Simulation summary

## Si(100)-(2×1), with one H on each dimer atom, then modified (added HF: 0.8 per nm²), recoil ejection of H from the surface, kick along the outward normal to the H atom, which has 1 H-Si bond to the surface and lies 0.01 Å below the highest atom, 1.18 nm² cell at 0 K, one trajectory after a recoil of 3.705 eV
r2SCAN molecular dynamics results
maximum force opposing ejection of the H atom: 2.91 eV/Å
vertical distance risen by H at the point of strongest force: 0.62 angstrom
angle between the flight direction and the surface normal as the H comes clear: 27 °
in-plane E_k of the H recoil as it escapes the surface: 0.05 eV
slab kinetic energy as the H atom clears the surface: 0.03 eV
largest substrate-atom displacement u_max at the instant the emitted H gets clear: 0.08 angstrom